MoSnS4 (P-6m2, No. 187), neutral Mo vacancy (VMo), under +2.4% of biaxial strain in the (0001) plane, 24-atom cell
functional: DFT-HSE06
remark: doubtful: the moment doesn't fit the electron count, so bands are partly filled on this k-mesh
computed HOMO-LUMO gap: 0.000 eV
total magnetic moment per cell: 1.5 Bohr magnetons
maximum local spin moment: 0.192 Bohr magnetons

lithium arsenide (Fm-3m, No. 225), neutral As vacancy (VAs), 64-atom cell
functional: PW91
computed HOMO-LUMO gap: 0.000 eV

MoWS2Te2 (P-6m2, No. 187)
functional: DFT-HSE06
computed HOMO-LUMO gap: 0.000 eV

Mo3KTe3 (P63/m, No. 176), W on the Mo site (WMo), 16.7% W
functional: mBJ
computed HOMO-LUMO gap: 0.078 eV

alpha-GeTe (R3m), neutral Te-on-Ge antisite, 32-atom cell
functional: DFT-PBEsol
computed HOMO-LUMO gap: 0.000 eV

InMo3Te3 (P63/m, No. 176)
functional: PBEsol0
computed HOMO-LUMO gap: 0.000 eV

GaInAsSb (P3m1, No. 156), neutral Ga on the Sb site (GaSb), 36-atom cell
functional: DFT-r2SCAN
computed HOMO-LUMO gap: 0.000 eV

InGaP2 (Pm), Sn substituting for P (site 4 of 6), 1 in 12
functional: DFT-PBEsol
computed HOMO-LUMO gap: 0.000 eV

Sn4Ge2Se3Te3 (Pm), neutral Se vacancy (site 1 of 3), 24-atom cell
functional: DFT-r2SCAN
computed HOMO-LUMO gap: 0.000 eV

WSeTe (P63mc, No. 186), neutral native Te interstitial (Te_i), 24-atom cell
functional: LAK
remark: doubtful: the cell, or its vacuum, may be too small for this result
computed HOMO-LUMO gap: 0.140 eV

hexagonal-diamond germanium (P63/mmc, No. 194), Sn on a lattice site (SnGe), 1 in 36
functional: DFT-HSE06
remark: doubtful: the step to a band edge, which was taken from another method's bands, may not hold here
computed HOMO-LUMO gap: 0.000 eV

alpha-germanium nitride, neutral N vacancy (VN) (site 3 of 4), 28-atom cell
functional: DFT-PBEsol
computed HOMO-LUMO gap: 0.000 eV